DFT results

Formula	Symmetry	System	Theory	Remark	Work function change relative to the clean surface [eV]
Cu (copper)	No. 225	Ag solute atom at the (111) surface, Ag adatom attached to the close-packed B-type step (triangular microfacet) of unreconstructed vicinal (332), terrace width 11.7 Å, one Ag per 7.6 Å of step	DFT-PBEsol	converged only to about 0.04 eV	-0.15
Ru (ruthenium metal)	No. 194	In solute atom at the (0001) surface, one In adatom attached every 8.1 Å along the close-packed, square-faceted A step, on unreconstructed vicinal (01-19) with alternating A and B steps an average of 10.5 Å apart	DFT-PBEsol	converged only to about 0.04 eV	-0.05